First-principles data

r2SCAN+SOC predicts that a neutral native Hf interstitial in CaHf3N4 (P63/mmc) (48-atom cell) has a density of states within about 0.4 eV of the Fermi level of 0.240 states/eV per atom.
r2SCAN+D3(BJ)-ATM gives As substituting for Sb (site 2 of 5) in BeSb2 (C2/c) (1 in 32) a substitution energy of -0.20 eV.
HSE06 gives the (100) surface of CuClI (P-1) (16.2 Å film) a density of states within about 0.2 eV of the Fermi level of 0.571 states/eV per atom.
BEEF-vdW gives the (10-10) facet of LuCuIn (P-62m) (18.9 Å film) a work function of 3.70 eV.
PBEsol gives Zn substituting for Au (6-fold site) in Au7CuIn2Sb2 (Fmmm) (1 in 14) (remark: doubtful) a density of states within about 0.4 eV of the Fermi level of 0.391 states/eV per atom.
MACE-MPA-0 (machine-learned potential) predicts that K4TlInCl6 (C2/m) has a transverse speed of sound in a polycrystal of 1.722 km/s and an elastic Debye temperature of 176.9 K.
LDA gives YPd4Zn8 (C2/m) a density of states within about 0.4 eV of the Fermi level of 0.444 states/eV per atom.
SCAN+rVV10 predicts that the (311) facet of CrRh3 (Pm-3m) (6.8 Å film) has a calculated band gap of 0.00 eV.
PBEsol gives Si substituting for Fe (4-fold site) in Fe3O4 (I41/amd) (1 in 12) (remark: doubtful: two programs disagree under PBEsol) a density of states within about 0.4 eV of the Fermi level of 0.892 states/eV per atom.
r2SCAN+D3(BJ) predicts that the (100) facet of V5Si (Cmmm) (6.1 Å film) has a density of states within about 0.2 eV of the Fermi level of 1.116 states/eV per atom.
r2SCAN gives Cr4N (Fdd2) a volume of 10.3 Å³ per atom.
r2SCAN gives the (11-20) facet of CeGa2 (P6/mmm) (4.2 Å film) a work function of 3.66 eV.
PBEsol+DMFT gives BaNi2P2O8 (R-3) a largest lasting moment of a d shell in the paramagnet of 1.878 μB and a largest instantaneous moment of a d shell of 1.910 μB.
MEAM (force field) gives V2Ni13 (P-1) a bulk modulus of 187 GPa.
r2SCAN predicts that the (001) facet of Ba2CoN2 (I4/mmm) (19.0 Å film) has a density of states within about 0.2 eV of the Fermi level of 0.196 states/eV per atom, a spin polarisation near the Fermi level of 71.48 % and a largest spin moment on one atom of 2.137 μB.
HSE06 gives the (10-10) facet of Zr2V3Ru (P63/mmc) (4.5 Å film) a work function of 3.39 eV.
HSE06 gives the (010) facet of Pt7Cu5 (C2/m) (4.0 Å film) (remark: doubtful: it includes the strain energy of another functional's geometry) a surface energy of 1.96 J/m².
PET-OMat-S (machine-learned potential) gives a neutral Mg monovacancy (next to 2 Cu, 1 Ir, 5 La and 4 Mg) in Mg4La2IrCu (Amm2) (24-atom cell, from the pure elements) a formation energy of 1.26 eV.
r2SCAN predicts that Ag substituting for Mg (13-fold site) in Mg2Hf2Pt3 (R3m) (1 in 8) has a substitution energy of 1.25 eV.
rMS-RPBEl predicts that the (100) facet of NaLiTe (P4/nmm) (13.4 Å film) has an electron affinity of 1.97 eV.
PBEsol predicts that W substituting for Mo (next to 2 Mo and 6 Ta) in TaMo2 (P-3m1) (1 in 24) has a density of states within about 0.4 eV of the Fermi level of 0.546 states/eV per atom.
TM predicts that Pd23SiIn8 (I-4m2) has a density of states within about 0.4 eV of the Fermi level of 0.453 states/eV per atom.
PBEsol gives P substituting for As in Sc4AsSe3 (I4/mmm) (1 in 4) a density of states within about 0.4 eV of the Fermi level of 0.485 states/eV per atom.
r2SCAN predicts that the (110) surface of Mg2TaPt3 (P4/mmm) (8.1 Å film) has a work function of 4.47 eV.
AM05 gives Sn substituting for Mg (next to 2 Ag, 1 Au, 5 La and 4 Mg) in Mg4La2AuAg (Amm2) (1 in 16) a density of states within about 0.4 eV of the Fermi level of 0.644 states/eV per atom.
SevenNet-0 (machine-learned potential) predicts that CsNa2CuS2 (I4/mmm) has a volume of 28.3 Å³ per atom.
r2SCAN gives MoVPt2Se8 (P2) (remark: doubtful) a magnetic moment of 0.08 μB per atom.
r2SCAN gives BaTaSbO6 (P312) an electron effective mass of 0.60 electron masses.
MACE-MPA-0 (machine-learned potential) gives the (100) facet of ScRuCoP2 (I-4m2) (3.8 Å film) a surface energy of 1.62 J/m².
PBEsol gives CuAgHgSiSe2Te2 (Aem2) (remark: doubtful: two programs disagree under PBEsol) a refractive index at 589 nm of 3.243 and an extinction coefficient at 589 nm of 1.425.
HISS predicts that the (11-20) facet of YTlSSe (P63mc) (10.1 Å film) has an electron affinity of 2.15 eV.
PBEsol gives the (110) facet of Ta4Mo5 (I4/mmm) (20.3 Å film) a density of states within about 0.2 eV of the Fermi level of 0.680 states/eV per atom.